First-principles data

We ran HSE06+SOC on the junction between Mg₀.₃₁₂₅Cd₀.₀₆₂₅Zn₀.₆₂₅O and Mg₀.₃₇₅Cd₀.₀₆₂₅Zn₀.₅₆₂₅O grown on Mg₀.₁₈₇₅Cd₀.₀₆₂₅Zn₀.₇₅O(101̄0) and found that its Ec(Mg₀.₃₇₅Cd₀.₀₆₂₅Zn₀.₅₆₂₅O) - Ec(Mg₀.₃₁₂₅Cd₀.₀₆₂₅Zn₀.₆₂₅O) is 0.0283 eV, its calculated energy gap of Mg₀.₃₁₂₅Cd₀.₀₆₂₅Zn₀.₆₂₅O is 2.88 eV and its calculated energy gap of Mg₀.₃₇₅Cd₀.₀₆₂₅Zn₀.₅₆₂₅O is 3.08 eV.
When Pmn21 AgCd2GaS4(010) on Pmn21 Cu2CdSiSe4(010) is calculated with r2SCAN+rVV10, the work of separation is 0.818 J/m^2, the minimum distance across the interface d_min is 2.25 Å and the interface dipole is 0.501 eV.
We ran r²SCAN on Al₆La₄O₁₅ (space group C2/c) and found that its volumetric mass density is 4.71 g/cc, its signed distance to the hull of all other phases (positive above) is 113 meV/atom and its E_coh is 6.64 eV/atom.
When the tetragonal PrOCl (001)/tetragonal SnO₂ (110) interface is calculated with r2SCAN+rVV10, the work of separation is 0.580 J/m^2, the minimum distance across the interface d_min is 2.62 Å and the interface dipole is -0.757 eV.
We ran r2SCAN+rVV10 on I41/a SrMoO4(001) on Fm-3m NaCl(100) and found that its work of separation is 0.613 J/m^2, its minimum distance across the interface d_min is 2.26 Å and its interface dipole is 0.689 eV.
When TiAl (101) on top of Al-terminated Ti₃AlC₂ (0001) is calculated with r2SCAN+rVV10, the work of separation is 3.11 J/m^2, the adhesion energy Wad (capped at twice the metal's surface energy) is 3.11 J/m^2, the contact angle θ is 58.6 ° and the interlayer distance at the interface is 2.35 Å.
When the tetragonal ThOTe (001)/cubic GaAs (110) interface, fit 2 is calculated with r2SCAN+rVV10 with HSE06 band edges, the Ev(ThOTe) - Ev(GaAs) is -0.275 eV and the Ec(ThOTe) - Ec(GaAs) is -1.04 eV.
We ran r2SCAN+rVV10 with HSE06 band edges on the tetragonal Ba₂SnO₄ (001)/cubic SrSe (100) interface and found that its Ev(Ba₂SnO₄) - Ev(SrSe) is -0.782 eV and its Ec(Ba₂SnO₄) - Ec(SrSe) is 0.700 eV.
When the hexagonal NbSi₂ (101̄0)/tetragonal ZrO₂ (101) interface is calculated with r2SCAN+rVV10 (remark: this method failed a lab check: work of separation), the work of separation is 1.62 J/m^2.
We ran r2SCAN+rVV10 with HSE06 band edges on the cubic Ta (111)/trigonal La₂O₂Se (0001) interface (remark: this method failed a lab check: a barrier's change between two metals on one substrate) and found that its φBn is 0.805 eV and its φBp is 2.46 eV.
When the tetragonal InGaSb₂ (100) [zincblende (110)]/hexagonal BN (0001) interface is calculated with r2SCAN+rVV10 with HSE06 band edges, the Ev(InGaSb₂) - Ev(BN) is 2.44 eV and the Ec(InGaSb₂) - Ec(BN) is -2.96 eV.
When a-SiO₂ with a Bi₃W overlayer is calculated with r²SCAN (remark: a learned potential made the glass), the EWF is 4.08 eV, the work function Φ of the detached electrode is 4.04 eV and the rigid work of separation is 0.087 J/m^2.